## Hf2AlTiC4 (Pmmm), +0.5% uniaxial strain along [100]
PBE results
density of states N(E) averaged over approximately EF ± 0.2 eV: 0.331 states/eV per atom

## NbSnS4 (P2/m), at 4 GPa
PBE+D3(BJ) results
density of states N(E) averaged over approximately EF ± 0.2 eV: 0.414 states/eV per atom

## MgCu2-type HfMo2
revPBE results
density of states N(E) averaged over approximately EF ± 0.2 eV: 0.528 states/eV per atom

## PdCo2RuGe2 (P-6m2, no. 187), under 10 GPa pressure
PBEsol results
density of states N(E) averaged over approximately EF ± 0.2 eV: 1.065 states/eV per atom
spin polarization near the Fermi level: -29.44 %
largest local spin magnetic moment μ_spin: 0.630 μB

## Sr2CuWS6 (Fm-3m)
PBEsol results
density of states N(E) averaged over approximately EF ± 0.2 eV: 0.497 states/eV per atom

## MoReS2Se2 (P-6m2, no. 187), biaxially strained by +1.5% in the (0001) plane
r2SCAN+D3(BJ) results
density of states N(E) averaged over approximately EF ± 0.2 eV: 0.598 states/eV per atom
total energy per atom referenced to zero strain: 4.301 meV/atom
average in-plane normal stress (+ tensile, − compressive): 1.951 GPa

## Fe4Ni (R-3m, no. 166)
PBE results
density of states N(E) averaged over approximately EF ± 0.2 eV: 1.033 states/eV per atom
spin polarization near the Fermi level: -64.82 %
largest local spin magnetic moment μ_spin: 2.631 μB

## VPtSe2Te2 (P3m1, no. 156), fixed TaPtSe2Te2 cell
PBE results
density of states N(E) averaged over approximately EF ± 0.2 eV: 0.529 states/eV per atom
spin polarization near the Fermi level: 61.39 %
largest local spin magnetic moment μ_spin: 1.820 μB